DFT results

rev-vdW-DF2 predicts that CH3C(C)C(CH2)CH2/Ru(10-15) (remark: this method missed its lab check) has a ΔE_form (ref. CH4(g) and H2(g)) of 3.56 eV.